Calculated properties

* W10O29 (P2/m), (001)-oriented surface, WO-terminated, with O beneath: DFT-r2SCAN outward shift δz of outer W atoms with respect to mid-slab -0.06 Å, outward shift δz of outer O atoms with respect to mid-slab 0.36 Å
* antiperovskite InSc3N, (111)-oriented surface, terminated by half a plane of N, with Sc3In beneath: DFT-r2SCAN outward shift δz of outer N atoms with respect to mid-slab -0.41 Å
* SiN2 (Pa-3), (100) surface, ending in N over Si: DFT-r2SCAN outward shift δz of outer N atoms with respect to mid-slab 0.01 Å
* α-CuI2O6, (10-1)-oriented surface, terminated by O (out of IO), with O, I (out of IO) and IO beneath: DFT-r2SCAN outward shift δz of outer O atoms with respect to mid-slab -0.98 Å
* AuCo2Ge4 (R-3m), (10-11)-oriented surface, Ge-terminated, with Ge and Co beneath: DFT-r2SCAN outward shift δz of outer Ge atoms with respect to mid-slab -0.33 Å
* RhRu2LaB2 (Cmmm), (110)-oriented surface, terminated by half a plane of LaRu, with B beneath: DFT-r2SCAN outward shift δz of outer La atoms with respect to mid-slab -0.40 Å, outward shift δz of outer Ru atoms with respect to mid-slab -0.20 Å
* Ni (Fm-3m), (110) surface, ending in half a plane of Ni over Ni: DFT-r2SCAN outward shift δz of outer Ni atoms with respect to mid-slab -0.15 Å
* columbite-type Nb2CaO6, (010)-oriented surface, terminated by 2 O, with 2 O and 2 O beneath: DFT-r2SCAN outward shift δz of outer O atoms with respect to mid-slab 0.10 Å
* Ba2Cu2CoO2S2 (I4/mmm), (101) surface, ending in half a plane of O over Ba: DFT-r2SCAN outward shift δz of outer O atoms with respect to mid-slab -0.24 Å
* Al2MnTe4 (I-42m), (101)-oriented surface, Te-terminated, with Al beneath: r2SCAN+rVV10 outward shift δz of outer Te atoms with respect to mid-slab 0.11 Å
* RuY3 (Pnma), (001)-oriented surface, terminated by 2 Y, with Y beneath: DFT-r2SCAN outward shift δz of outer Y atoms with respect to mid-slab -0.04 Å
* Ti2Sr3O5F4 (I4/mmm), (100)-oriented surface, Ti2Sr3O5F4-terminated, with Ti2Sr3O5F4 beneath: DFT-r2SCAN outward shift δz of outer Sr atoms with respect to mid-slab -0.12 Å, outward shift δz of outer O atoms with respect to mid-slab -0.01 Å, outward shift δz of outer Ti atoms with respect to mid-slab -0.17 Å
* RbNiCl3 (P63/mmc), (10-10) surface, ending in Rb over Cl: r2SCAN+U outward shift δz of outer Rb atoms with respect to mid-slab -0.29 Å
* melilite-type Be2Pr2GeO7, (101)-oriented surface, Pr-terminated, with 2 O beneath: DFT-r2SCAN outward shift δz of outer Pr atoms with respect to mid-slab -0.17 Å
* rutile PdO2, (101)-oriented surface, O-terminated, with Pd beneath: DFT-r2SCAN outward shift δz of outer O atoms with respect to mid-slab 0.06 Å
* C2H7GdO8S (P-1), (010)-oriented surface, terminated by H (out of HO), with C (out of CH2O), H2O (out of CH2O), H, C, O (out of HO) and H beneath: r2SCAN+rVV10 outward shift δz of outer H atoms with respect to mid-slab 0.16 Å